Computed values

tetragonal CNbW [#129] was studied in PET-MAD-S 1.6 (machine-learned potential), where its C44 equals 114.0 GPa, its VRH Poisson's ratio equals 0.293, its isotropic aggregate V_P equals 6.084 km/s, its speed of sound (shear waves, polycrystal) equals 3.293 km/s and its Debye temperature derived from elastic moduli equals 464.5 K.
Within SevenNet-0 (machine-learned potential), rhombohedral potassium hexafluoroiridate(V) [#166] is found to have a C44 of 4.65 GPa, a VRH Poisson's ratio of 0.403, an isotropic aggregate V_P of 2.176 km/s, a speed of sound (shear waves, polycrystal) of 0.876 km/s and a Debye temperature derived from elastic moduli of 116.9 K.